Computed values

At the r2SCAN+rVV10 level, Sr2AcPaSb4 in P2/m shows an average Bader volume per Sr atom of 21.3 Å^3, an average Bader volume per Ac atom of 27.5 Å^3, an average Bader volume per Pa atom of 24.5 Å^3 and an average Bader volume per Sb atom of 47.6 Å^3. According to r2SCAN, copper cobalt tin selenide (Cu2CoSnSe4) in I-42m has an average Bader volume per Cu atom of 15.1 Å^3, an average Bader volume per Co atom of 14.6 Å^3, an average Bader volume per Sn atom of 21.9 Å^3 and an average Bader volume per Se atom of 28.6 Å^3. At the r2SCAN level, ScHfGa3 in Cmcm shows a lightness in the CIE L*a*b* color space of 76, a CIELAB a* of 1, a CIELAB b* of 0.00 and a chroma C* of 1. According to r2SCAN, Mg3Pt4Si2 in C2/m has a bulk modulus B of 111 GPa. According to r2SCAN, SrNi3Au2 in P6/mmm has a mean Bader charge on strontium atoms of 1.41 e, a mean Bader charge on nickel atoms of 0.00 e and a mean Bader charge on gold atoms of -0.71 e. According to HSE06, AgCuO2 in Pmmm has a computed band gap E_g of 0.00 eV. At the HSE06 level, Na2CaMgF6 in P21/c shows a computed lowest direct bandgap of 9.07 eV and a computed fundamental gap including spin–orbit effects of 9.06 eV. According to r2SCAN, NbCuGaAl in Pmmm has a shear modulus of elasticity of 91.6 GPa, a Young's modulus of 229 GPa, a Poisson's coefficient ν of 0.25, a calculated density of 7.16 g cm⁻³, a bulk modulus under hydrostatic loading of 151 GPa and an A_U of 0.07. According to r2SCAN, Sn3SbAs4 in Cmmm has a real part of the relative permittivity at 633 nm of -32 and an ε_2 at 633 nm of 40. According to r2SCAN shifted to the HSE06 gap, CsTmO2 in R-3m (remark: 4f levels left out) has an absorption threshold for vertical transitions at α = 1 μm⁻¹ of 4.16 eV, a computed offset of the absorption onset above the band gap of 0.27 eV, an absorption threshold for vertical transitions at α = 10 μm⁻¹ of 6.07 eV, an optical absorption coefficient for vertical transitions at a wavelength of 589 nm of 0.00 per μm and a photovoltaic efficiency limit of a 0.5 μm film from direct optical transitions of 0.0 %. According to r2SCAN+rVV10 shifted to the HSE06 gap, Na2TlLaBr6 in R3 has a long-wavelength refractive index of 1.81, a high-frequency relative permittivity of 3.26, a refractive index at a wavelength of 589 nm of 1.85, a Δn (long-wavelength limit) of 0.017, a birefringence Δn at 589 nm of 0.018 and an Abbe no. of 29. At the r2SCAN+rVV10 level, Li2Y2PaSe6 in C2/m shows a hole mass along an axis tilted 12° from [10−1] of 37 m_e. According to r2SCAN, Ni9AlB8 in Cmcm has a mean Bader charge on nickel atoms of 0.05 e, a mean Bader charge on aluminum atoms of 1.79 e and a mean Bader charge on boron atoms of -0.28 e. At the r2SCAN level, SrNbO3 in R-3c shows a Nb 4d PDOS per atom integrated over occupied states of 3.0, an E_F-referenced center of mass of the occupied Nb 4d partial DOS of -5.55 eV, an O 2p PDOS per atom integrated over occupied states of 5.0 and an E_F-referenced center of mass of the occupied O 2p partial DOS of -6.15 eV. At the r2SCAN shifted to the HSE06 gap level, SrCm2O4 in Cmcm shows an a-axis refractive index at 589 nm of 2.17, a n (E ∥ b, λ = 589 nm) of 2.12 and a refractive index at 589 nm for light polarized along c of 2.05. According to r2SCAN+rVV10, TlRhO2 in P21/m has an effective mass of electrons of 0.35 m_e.